First-principles data

When C8H24O4P2S (space group P42/nmc) is calculated with r2SCAN+rVV10, the C 2p orbital occupancy per atom is 3.5, the occupied C 2p band center relative to the valence band maximum is -5.45 eV, the H 1s orbital occupancy per atom is 0.6, the occupied H 1s band center relative to the valence band maximum is -5.68 eV, the P 3p orbital occupancy per atom is 1.8 and the occupied P 3p band center relative to the valence band maximum is -5.13 eV.
We ran r2SCAN on Al5Y4Ca (space group P4/mmm) and found that its Y 4d orbital occupancy per atom is 2.2, its occupied Y 4d band centre relative to E_F is -2.12 eV, its Al 3p orbital occupancy per atom is 2.3 and its occupied Al 3p band centre relative to E_F is -2.07 eV.
When SnNiCdO4 (space group Imma) is calculated with r2SCAN+U, the Cd 4d orbital occupancy per atom is 9.9, the occupied Cd 4d band center relative to the valence band maximum is -7.04 eV, the Ni 3d orbital occupancy per atom is 8.2, the occupied Ni 3d band center relative to the valence band maximum is -2.66 eV, the Sn 5s orbital occupancy per atom is 0.7 and the occupied Sn 5s band center relative to the valence band maximum is -6.96 eV.
When Ga2KCsCl8 (space group R-3) is calculated with r2SCAN+rVV10, the Ga 4p orbital occupancy per atom is 1.5, the Cl 3p orbital occupancy per atom is 5.5 and the occupied Cl 3p band center relative to the valence band maximum is -1.00 eV.
When CuPd2Ge4 (space group R-3m) is calculated with r2SCAN, the Ge 4p orbital occupancy per atom is 2.6 and the occupied Ge 4p band centre relative to E_F is -3.63 eV.
We ran r2SCAN on Cu4Sb (space group I4/m) and found that its Cu 3d orbital occupancy per atom is 9.8, its occupied Cu 3d band centre relative to E_F is -3.38 eV, its Sb 5s orbital occupancy per atom is 1.7, its occupied Sb 5s band centre relative to E_F is -10.23 eV, its Sb 5p orbital occupancy per atom is 4.0 and its occupied Sb 5p band centre relative to E_F is -4.72 eV.
We ran r2SCAN on NiMg2Ca2As3 (space group P63/mmc) and found that its Ni 3d orbital occupancy per atom is 9.0, its occupied Ni 3d band centre relative to E_F is -1.29 eV, its As 4s orbital occupancy per atom is 1.8, its occupied As 4s band centre relative to E_F is -10.64 eV, its As 4p orbital occupancy per atom is 4.8 and its occupied As 4p band centre relative to E_F is -2.52 eV.
When Rh2Ni2La3Ge4 (space group Immm) is calculated with r2SCAN, the Ni 3d orbital occupancy per atom is 8.9, the occupied Ni 3d band centre relative to E_F is -1.71 eV, the Ge 4s orbital occupancy per atom is 1.4, the occupied Ge 4s band centre relative to E_F is -8.84 eV, the Ge 4p orbital occupancy per atom is 2.9 and the occupied Ge 4p band centre relative to E_F is -2.85 eV.
When NbCuCs2Te4 (space group Fddd) is calculated with r2SCAN+rVV10, the Te 5s orbital occupancy per atom is 1.8, the occupied Te 5s band center relative to the valence band maximum is -10.82 eV, the Te 5p orbital occupancy per atom is 4.6 and the occupied Te 5p band center relative to the valence band maximum is -2.22 eV.
We ran r2SCAN+rVV10 on V2CoS6 (space group C2/m) and found that its Co 3d orbital occupancy per atom is 7.6, its occupied Co 3d band centre relative to E_F is -2.13 eV, its V 3d orbital occupancy per atom is 3.8, its occupied V 3d band centre relative to E_F is -2.55 eV, its S 3p orbital occupancy per atom is 4.4 and its occupied S 3p band centre relative to E_F is -3.28 eV.
When Au2RhBa6O (space group P21/c) is calculated with r2SCAN, the Ba 5p orbital occupancy per atom is 5.9, the occupied Ba 5p band centre relative to E_F is -14.07 eV, the Rh 4d orbital occupancy per atom is 9.1, the occupied Rh 4d band centre relative to E_F is -1.72 eV, the Au 5d orbital occupancy per atom is 9.8 and the occupied Au 5d band centre relative to E_F is -4.53 eV.
We ran r2SCAN on YMgAgZn (space group F-43m) and found that its Y 4d orbital occupancy per atom is 2.9, its occupied Y 4d band centre relative to E_F is -1.70 eV, its Ag 4d orbital occupancy per atom is 9.8, its occupied Ag 4d band centre relative to E_F is -5.11 eV, its Zn 3d orbital occupancy per atom is 10 and its occupied Zn 3d band centre relative to E_F is -7.22 eV.
We ran r2SCAN on Nb2VTe4 (space group C2/m) and found that its Te 5p orbital occupancy per atom is 4.3 and its occupied Te 5p band centre relative to E_F is -3.49 eV.
When SbAs2P (space group R3m) is calculated with r2SCAN+rVV10, the As 4p orbital occupancy per atom is 3.2, the occupied As 4p band centre relative to E_F is -4.25 eV, the P 3p orbital occupancy per atom is 3.5 and the occupied P 3p band centre relative to E_F is -4.21 eV.
When YYb3S6 (space group P21/m) is calculated with r2SCAN, the Yb 5d orbital occupancy per atom is 1.9, the Yb 4f orbital occupancy per atom is 13.3, the occupied Yb 4f band centre relative to E_F is -1.63 eV, the Y 4d orbital occupancy per atom is 1.7, the S 3p orbital occupancy per atom is 4.7 and the occupied S 3p band centre relative to E_F is -2.06 eV.
When InAu4Zr5 (space group P4/mmm) is calculated with r2SCAN, the In 5p orbital occupancy per atom is 2.3 and the occupied In 5p band centre relative to E_F is -2.77 eV.